DFT results

Task: estimate the transition-state theory on ωB97M-V//r2SCAN+rVV10 result for H2O adsorbed on a full inhibitor layer of 2,2,6,6-tetramethyl-3,5-heptanedione (enol) (bound by Hthd + OH* → C11H19O2* + H2O; 1.4 per nm²) on a-SiO$_2$ (4.1 OH/nm²) (1.45 nm² cell, gas at 10 Pa) (remark: r2SCAN+rVV10 missed its lab check on layers' densities and losses; one patch of a glass that a learned potential made; the reference surface relaxed to a lower form; the slab has a lower form).
Answer: log10 θ$_{mol}$,eq (fractional, non-reactive) at 250 °C -7.5

Task: estimate the r2SCAN+rVV10//rev-vdW-DF2 result for the reaction Ru(tmm)* → Ru* + tmm* on Ru(10-15) (tmm: trimethylenemethane) (remark: the same calculation in rev-vdW-DF2 missed its lab check; the saddle is mainly another motion than the bond's breaking).
Answer: activation energy from the adsorbed reactant 0.42 eV

Task: estimate the binary-encounter-Bethe (BEB) theory on Hartree-Fock orbitals with an ωB97M-V threshold result for gaseous TeF2 (name: tellurium difluoride) (remark: not checked against measurements).
Answer: k$_{ion}$ (Maxwellian electrons, k$_{BT}$ = 2 eV) 2.3e-16 m³/s, k$_{ion}$ (Maxwellian electrons, k$_{BT}$ = 3 eV) 1.5e-15 m³/s, k$_{ion}$ (Maxwellian electrons, k$_{BT}$ = 5 eV) 8.3e-15 m³/s and k$_{ion}$ (Maxwellian electrons, k$_{BT}$ = 10 eV) 4e-14 m³/s

Q: What does r2SCAN+rVV10 give for the band of the skeletal bend at C bonded to Mo and O (mixed with the skeletal bend at Mo bonded to five C and N; the higher in wavenumber of 2 such; 2 modes per cell) at the reacting site after the step Mo(CO)6 → Mo(CO)5* + CO on β-Si$_3$N$_4$(0001) (NH$_2$: 6.0 nm⁻², NH: 6.0 nm⁻²) (1.5 nm² cell) (remark: such values missed their lab check in r2SCAN+rVV10; the product may have lower forms)?
A: The harmonic freq. (intensity-weighted avg.) is 547 1/cm and the harmonic vibrational frequency upon H-to-D isotopic substitution is 548 1/cm.

Q: What does LAK on r2SCAN geometries give for Zr-doped InGaZnO$_4$ (R3m, 25% of Ga sites substituted, 3.1×10²¹ cm⁻³) (crystal with Ga and Zn in separate layers, periodic array of neutral dopants, at the undoped r2SCAN lattice, no spin-orbit coupling) (remark: not checked against measurements)?
A: The centre of the Zr d level in the conduction band measured from the top of the valence band is 5.20 eV, the lowest energy of the zirconium d level in the conduction band, referenced to the top of the valence band is 4.79 eV, the Zr d-level top in the CB (relative to VBM) is 5.70 eV, the filling factor of the Zr d level inside the conduction band (CB) is 0.0 % and the Zr contribution to the Zr d-derived level in the conduction band is 63 %.

Task: estimate the r²SCAN result for an In atom (bonded to 5 O; to 6 O without the defect; 2.73 Å from the defect) at an O vacancy holding one H (charge -1; as H on metal; the missing O was bonded to 3 In and 1 Zn; nearest metals Zn at 1.8 Å, In at 2.2 Å, In at 2.7 Å, In at 2.8 Å and In at 3.4 Å) in non-crystalline In–Ga–Zn oxide with [In]:[Ga]:[Zn] = 2:1:1 (remark: such values missed their lab check, which had only other elements; a learned potential made the glass; it may ionize in a larger cell; metals trap two of the electrons, and in HSE06 such forms are almost never as stable as charge +1).
Answer: ¹¹⁵In quadrupole coupling C_Q (eQV_zz/h) -144 MHz and EFG tensor asymmetry 0.89

Q: What does scalar-relativistic ωB97M-V give for a free pair of neutral hydrogen and carbon atoms (lowest electronic state found, classical scattering by the repulsive part of the potential, by centre-of-mass energy) (remark: not checked against measurements)?
A: The MTCS at 100 eV is 0.373 Å², the MTCS at 300 eV is 0.128 Å² and the MTCS at 1000 eV is 0.0279 Å².

Q: What does a collision-limit estimate on CCSD(T)//PBE0-D3(BJ) give for the gas-phase reaction Mg(acac)2(NH2Me) → Mg(acac)2 + MeNH2 (acac: acetylacetonato) (remark: not checked against measurements)?
A: The upper bound on log10(k∞/s⁻¹) at 200 °C is 10.5, the upper bound on log10(k∞/s⁻¹) at 300 °C is 11.7 and the upper bound on log10(k∞/s⁻¹) at 400 °C is 12.6.

Q: What does r²SCAN give for a freestanding NW (wire axis ∥ [100], D = 0.78 nm) of cubic CoSi in #198 (20 atoms per repeat, as Co10Si10) (remark: this method missed its lab check on elements' work functions; magnetic here, unlike the bulk, perhaps spuriously)?
A: The workfunction ϕ is 4.64 eV.

Task: estimate the harmonic transition-state theory on optB88-vdW//rev-vdW-DF2 result for the reaction AlH2(acac)* → AlH(acac)* + H* on Cu(111) (acac: acetylacetonate) (remark: the same calculation in rev-vdW-DF2 missed its lab check on barriers; the saddle is mainly another motion than the bond's breaking; further bonds break past the saddle).
Answer: lg(k$_{fwd}$/s⁻¹) at 200 °C 11.5, lg(k$_{fwd}$/s⁻¹) at 300 °C 11.9, lg(k$_{fwd}$/s⁻¹) at 400 °C 12.2, log10 k$_b$ (s⁻¹ per site, unit coverages) at 300 °C 9.6 and common logarithm of the reaction probability per molecule striking the surface from the gas at 300 °C 0.0

Q: What does PBEsol on HSE06 geometries give for Ni on Hf's site in monoclinic HfO2 in P21/c (charge 0, spin 1, about C1 symmetry, nucleus: Ni with 6 O at 1.86 to 2.18 Å, part of the defect and with the most spin) (remark: not checked against measurements; the ground state is unsure; not a gapped ground state in this method)?
A: The nuclear quadrupole coupling constant e²qQ/h of ⁶¹Ni is -24.3 MHz.

Task: estimate the PBEsol on rescaled r2SCAN geometries result for a freestanding 0.67 nm (111) film of cubic Ir in #225 (3 atomic layers, with 7.8 N atoms/nm² adsorbed in an ordered layer on the top face, 300 K, current along [10-1]) (remark: not checked against measurements).
Answer: width-normalized ballistic conductance 11.5 G₀/nm, ballistic conductance per unit area 1.34 ×10¹⁵ S/m², ballistic conductance per unit area relative to bulk 0.654, σ/σ$_{bulk}$ (same constant τ) 0.409 and G$_{bal}$/G$_{bal}$,clean along the same crystal direction 0.627

Task: estimate the LAK on r2SCAN geometries result for an O atom (neighbours Ga at 1.87 Å (which has 4 O), In at 2.12 Å (4 O), In at 2.16 Å (5 O); 2.61 Å from the defect) at an O vacancy holding one H (charge +1; as H on metal; the missing O was bonded to 2 In, 1 Ga and 1 Zn; nearest metals Ga at 1.8 Å, In at 2.2 Å, In at 2.3 Å, Zn at 2.4 Å and In at 3.6 Å) in a-InGaZnO$_4$ model prepared by cooling at 270 K/ps (remark: such values missed their lab check; a learned potential made the glass).
Answer: ¹⁷O quadrupolar coupling constant C_Q 6.32 MHz and EFG tensor asymmetry 0.17

Task: estimate the transition-state theory on ωB97M-V//PBE0-D3(BJ) result for the gas-phase reaction ZnH(CF3) → Zn + CHF3 (remark: not checked against measurements; the program warned about an electronic state).
Answer: log10 of the first-order rate coefficient at the high-pressure limit, in s⁻¹, at 200 °C -21.0, log10 of the first-order rate coefficient at the high-pressure limit, in s⁻¹, at 300 °C -14.8 and log10 of the first-order rate coefficient at the high-pressure limit, in s⁻¹, at 400 °C -10.5

Task: estimate the r²SCAN result for an O atom (bonded to 1 In and 3 Zn at 1.88 to 2.13 Å) in non-crystalline In–Ga–Zn oxide with [In]:[Ga]:[Zn] = 1:1:4 (defect-free, quenched sample 4) (remark: such values missed their lab check; a learned potential made the glass).
Answer: ¹⁷O quadrupolar coupling constant C_Q -1.90 MHz and EFG tensor asymmetry 0.65

Q: What does RPBE + transition-state theory with r2SCAN vibrations give for the Au adatom on Al/Au-terminated fluorite AuAl2(110) (ideal cut) (remark: the same calculation in r2SCAN missed its lab check on pure metals' adatoms; may depend on the cell's size; this ideal face wouldn't be stable in equilibrium)?
A: The log10 of the in-plane defect diffusivity perpendicular to [-110] in cm²/s at 300 °C is -10.7.

Q: What does PBEsol on r2SCAN+rVV10 geometries give for a shorted capacitor of tetragonal (P4mm) KNbO3 (001) between Rh(001) electrodes (17 cation planes thick, ending in NbO2, fcc Rh strained to fit the film, abrupt single-domain model) (remark: not checked against measurements; sensitive to the k-mesh; carriers spilled into the film in r2SCAN+rVV10, so barriers and fields reflect a pinned band edge, not the interface)?
A: The electric field in the film perpendicular to the interfaces (positive in the polarisation direction) is -1.7 MV/cm.

Task: estimate the harmonic transition-state theory on rev-vdW-DF2 result for the reaction C2* → 2 C* on Mo(110) (remark: this method missed its lab check on barriers).
Answer: lg(k$_{fwd}$/s⁻¹) at 200 °C -5.2, lg(k$_{fwd}$/s⁻¹) at 300 °C -2.0, lg(k$_{fwd}$/s⁻¹) at 400 °C 0.3 and log10 k$_b$ (s⁻¹ per site, unit coverages) at 300 °C -1.3

Q: What does B2GP-PLYP-D3(BJ)//ωB97X-D3(BJ) give for gaseous WO2H (name: hydridodioxotungsten) (remark: not checked against measurements; a ground state's spin is unsure)?
A: The adiabatic electron affinity (AEA) is 1.95 eV and the vertical electron detachment energy of the anion is 2.38 eV.

Q: What does CCSD(T)//ωB97X-D3(BJ) give for bond scission in a free Sc(SH) molecule yielding Sc and SH (remark: not checked against measurements; a ground state's spin is unsure)?
A: The dissociation energy at 0 K is 3.18 eV.

Task: estimate the HSE result for interstitial Zn (Zn$_{i}$) in anatase TiO$_2$ in #141 (remark: a lower state may be missing; a further charge may be stable; this method missed its lab check).
Answer: q$_{max}$ (stable charge states) 2 e and minimum stable charge q$_{min}$ 0.00 e

Q: What does HSE06 ΔSCF on r2SCAN geometries give for interstitial Ga (Ga$_{i}$) in diamond cubic Si (charge +1, atom: Si with 4 Si at 2.35 to 2.43 Å and 1 Ga at 2.49 Å, 2.5 Å from the defect) (remark: such values missed their lab check; one k-point can split like atoms by about 0.3 eV; the frozen core may make Si's shifts 10 to 20% too large)?
A: The binding-energy shift of the Si 2p photoemission peak from its position in the defect-free material is 0.63 eV.

Task: estimate the GGA-PBEsol result for an α-In2Se3-type monolayer of Ga2Se3 at the transition state of uniform reversal with its dipole like the polar form's (the polar form is taken with its fourfold metal below and sixfold above, in an applied vertical field D/ε0, positive upward, atoms held fixed) (remark: not checked against measurements).
Answer: ΔE relative to the polar state at -2 V/nm 95.55 meV per 5-atom cell, ΔE relative to the polar state at -1 V/nm 88.63 meV per 5-atom cell, ΔE relative to the polar state at -0.4 V/nm 84.47 meV per 5-atom cell, ΔE relative to the polar state at 0 V/nm 81.69 meV per 5-atom cell, ΔE relative to the polar state at 0.4 V/nm 78.90 meV per 5-atom cell and ΔE relative to the polar state at 1 V/nm 74.70 meV per 5-atom cell

Q: What does rev-vdW-DF2 give for SiFI₃(ads) on Si-terminated TiSi₂(111), C54 phase?
A: The nearest surface Ti distance from adsorbate I is 3.14 Å, the F–Si bond length in the adsorbate is 1.60 Å and the longest Si-I bond length in the adsorbate is 2.52 Å.

Task: estimate the r2SCAN+rVV10//rev-vdW-DF2 result for the reaction Ta(NH)F2* + H* → Ta(NH)F* + HF* on N-terminated ε-TaN(10-11) (remark: the same calculation in rev-vdW-DF2 missed its lab check; freeing the products takes more than this barrier; only an estimate, as no saddle converged; a reactant or product has no intact minimum).
Answer: activation barrier from reactants adsorbed at infinite separation 3.17 eV

Q: What does GGA-PBEsol give for Ru on the Ga site (RuGa) in wurtzite GaN (charge +1) (remark: from a small supercell, whose images affect the defect strongly)?
A: The radial distance R of the 3 nearest N atoms from Ru is 1.94 Å, the Ru–N stretching force constant for the 3 nearest N neighbors is 11.1 eV/Å², the d(Ru–N) for the 4th nearest N atom is 1.99 Å and the bond-stretching force constant k between Ru and its 4th closest N atom is 9.8 eV/Å².

Q: What does PBE0-D3(BJ) on r2SCAN+rVV10 geometries give for the reaction Si-C + NH3 → Si-NH2 + H-C of one molecule with one Si-C bond in amorphous SiBCN with 8% H (modelled as Si28B24N54C8H10) (mean over 3 typical bonds) (remark: the same calculation in r2SCAN+rVV10 missed its lab check on reaction energies; the glass is a bond-switching model; this glass's gap and easiest reactions may be those of defects; many such bonds gave no path; at some sites the attacked bond doesn't fully break)?
A: The reaction energy relative to the gas-phase molecule and the pristine glass (negative = exothermic) is 2.99 eV.

Q: What does rev-vdW-DF2 give for the reaction Rh(acac)3* → Rh(CH3C(O)CHC(CH2)O)(acac)2* + H* on Rh(111) precovered with 5.1 H per nm² (1.57 nm² cell, acac: acetylacetonate) (remark: this method missed its lab check on clean surfaces' barriers; any barrier to entering the layer is left out)?
A: The transition-state energy relative to the gas-phase reactant is -1.91 eV.

Q: What does HSE give for Mn-doped polar orthorhombic Hf$_{0.5}$Zr$_{0.5}$O$_2$ (Pca2₁) with Mn on 3.12% of cation sites and charge-compensating vacancies on 1.56% of O sites (stress-free, one quasi-random Zr16Hf15MnO63 cell, single domain, axis 1 the long one and 3 along the polarization as counted from fluorite) (remark: not checked against measurements)?
A: The stiffness matrix element C44 is 87 GPa, the stiffness matrix element C55 is 79 GPa and the stiffness matrix element C66 is 118 GPa.

Q: What does GGA-PBEsol give for rock salt AlN with Zn on 8.33% of the cation sites and Ta on 4.17% of the cation sites (stress-free, one quasi-random Al42Zn4Ta2N48 cell) (remark: the same calculation in HSE06 missed its lab check)?
A: The theoretical band-gap energy (counting any defect levels) is 1.46 eV.

Q: What does DD-r2SCAN give for interstitial Ge (Ge$_{i}$) in zinc-blende Si$_{0.5}$Ge$_{0.5}$ in #216 (an ordered alloy, net spin 0 μB at charge +2 and 1 μB at charge +1) (remark: one charge is never the lowest (negative U); such values missed their lab check)?
A: The emission bandwidth at 0 K for electron capture by a center of charge +2 is 0.07 eV and the emission bandwidth at 0 K for hole capture by a center of charge +1 is 0.10 eV.

Q: What does ωB97X-D3(BJ) give for gaseous WF5(OH)⁺ (doublet, cation of: pentafluoro(hydroxo)tungsten)?
A: The highest Hirshfeld atomic spin density on any F atom is 0.02 and the OH ligand Hirshfeld spin population is 0.96.